{"compound": "Zn3PdCa", "space_group": "Cmcm, orthorhombic", "method": "r2SCAN meta-GGA", "spectral width of the indefinite-permittivity range [eV]": 0.00, "absorptive part ε_2 of the interband dielectric function averaged from 800 to 2500 nm": 58}
{"compound": "Sn4Cu3PtSr2", "space_group": "P-4m2, tetragonal", "method": "r2SCAN meta-GGA", "spectral width of the indefinite-permittivity range [eV]": 0.00, "absorptive part ε_2 of the interband dielectric function averaged from 800 to 2500 nm": 33}
{"compound": "GaRhSr2", "space_group": "R3m, rhombohedral", "method": "r2SCAN+rVV10", "spectral width of the indefinite-permittivity range [eV]": 0.00, "absorptive part ε_2 of the interband dielectric function averaged from 800 to 2500 nm": 21}
{"compound": "AcAgHg", "space_group": "P-6m2", "method": "r2SCAN meta-GGA", "spectral width of the indefinite-permittivity range [eV]": 0.00, "absorptive part ε_2 of the interband dielectric function averaged from 800 to 2500 nm": 43}
{"compound": "DyRhZn", "space_group": "Pnma", "method": "r2SCAN meta-GGA", "spectral width of the indefinite-permittivity range [eV]": 0.00, "absorptive part ε_2 of the interband dielectric function averaged from 800 to 2500 nm": 37}
{"compound": "ZnIrSr2", "space_group": "Amm2, orthorhombic", "method": "r2SCAN meta-GGA", "spectral width of the indefinite-permittivity range [eV]": 0.00, "absorptive part ε_2 of the interband dielectric function averaged from 800 to 2500 nm": 20}
{"compound": "GaNi4La", "space_group": "Cmmm, orthorhombic", "method": "r2SCAN meta-GGA", "spectral width of the indefinite-permittivity range [eV]": 0.00, "absorptive part ε_2 of the interband dielectric function averaged from 800 to 2500 nm": 55}
{"compound": "CaAg9Sn2", "space_group": "R-3m", "method": "r2SCAN meta-GGA", "spectral width of the indefinite-permittivity range [eV]": 0.00, "absorptive part ε_2 of the interband dielectric function averaged from 800 to 2500 nm": 56}
{"compound": "Zr2Ba3S6", "space_group": "R-3c, rhombohedral", "method": "r2SCAN+rVV10", "spectral width of the indefinite-permittivity range [eV]": 0.45, "absorptive part ε_2 of the interband dielectric function averaged from 800 to 2500 nm": 5.4}
{"compound": "KLi2Cu2As2", "space_group": "R-3m", "method": "r2SCAN meta-GGA", "spectral width of the indefinite-permittivity range [eV]": 1.27, "absorptive part ε_2 of the interband dielectric function averaged from 800 to 2500 nm": 6.8}
{"compound": "Ca2MgCu4", "space_group": "I4/mcm", "method": "r2SCAN meta-GGA", "spectral width of the indefinite-permittivity range [eV]": 0.00, "absorptive part ε_2 of the interband dielectric function averaged from 800 to 2500 nm": 39}
{"compound": "PtRh3La2Ge4", "space_group": "P-4m2, tetragonal", "method": "r2SCAN meta-GGA", "spectral width of the indefinite-permittivity range [eV]": 0.00, "absorptive part ε_2 of the interband dielectric function averaged from 800 to 2500 nm": 40}